PBEsol on HSE06 geometries gives a Tc-on-Al substitution in 2H-AlN (charge -1, spin 5/2, about C3v symmetry, nucleus: Al with 4 N at 1.89 Å, 5.05 Å from the atom with the most spin) (remark: the isotropic part lacks core polarization) an isotropic ²⁷Al HFCC of 4.14 MHz and an axial part b of the aluminum-27 hyperfine interaction (A∥ = A_iso + 2b) of 0.37 MHz. PBEsol on HSE06 geometries predicts that F on O's site next to interstitial H in θ-Al2O3 [C2/m] (charge -1, spin 1/2, on the O site with 3 Al at a mean 1.83 Å, about C1 symmetry, nucleus: Al with 3 O at 1.76 to 1.80 Å and 1 F at 1.93 Å, with the most spin) (remark: this charge is never the stable one; the isotropic part lacks core polarization) has an isotropic ²⁷Al HFCC of 613 MHz and an axial part b of the aluminum-27 hyperfine interaction (A∥ = A_iso + 2b) of 23.3 MHz.